Formula  Case  Method  Remark  Result
OH-terminated amorphous SiO₂ (4.1 OH nm⁻²)  reaction benzaldehyde → C7H6O* (in which the surface's O-Si bond parts), 1.45 nm² surface unit cell, gas-phase pressure of 10 Pa  transition-state theory on optB88-vdW//r2SCAN+rVV10  r2SCAN+rVV10 missed its lab check on sticking probabilities; one patch of a glass that a learned potential made; the slab has a lower form  Arrhenius activation energy referenced to the adsorbed state at 250 °C 2.12 eV; log10 of the rate constant from the adsorbed state in s⁻¹ at 250 °C -8.0; common logarithm of the rate coefficient for the reverse process (per second) at 250 °C -5.5; log10 γ (γ = reaction probability per collision) at 250 °C -12.8
amorphous Si₃N₄ surface with 4.3 NH₂ nm⁻² and 4.3 NH nm⁻²  reaction [C2H3O2]* + Hf(MeCp)2Me2 → Me* + [C2H3O2]Hf(MeCp)2Me (Hf(MeCp)2Me2 = dimethylbis(methylcyclopentadienyl)hafnium) at a full inhibitor layer of acetic acid (bound by AcOH + NH2* → C2H3O2* + NH3; 4.3 per nm²), less one molecule per cell,, 1.16 nm² surface unit cell, gas-phase pressure of 10 Pa  transition-state theory on optB88-vdW//r2SCAN+rVV10  not checked against measurements; crowded by its periodic images; from a constrained structure, not a true saddle; its edge-sharing tetrahedra may be unusually reactive; one patch of a glass that a learned potential made; the slab has a lower form; with estimated vibrations  Arrhenius activation energy referenced to the adsorbed state at 250 °C 1.78 eV; log10 of the rate constant from the adsorbed state in s⁻¹ at 250 °C -5.2